First-principles data

According to an optimally tuned hybrid (PBE-based), AgCaLuTe3 (space group Pnma) has an optimally tuned short-range exact-exchange fraction of 35.6 % and a second central moment of the Wannier function used in the tuning procedure of 3.34 Å².
At the an optimally tuned hybrid (PBE-based) level, rubidium polyphosphate (space group P1) shows an optimally tuned short-range exact-exchange fraction of 38.1 % and a second central moment of the Wannier function used in the tuning procedure of 1.10 Å².